DFT results

Bi3TeS6 (P21/m), (10-1) surface by DFT-LDA -> specific surface energy 0.3 J/m2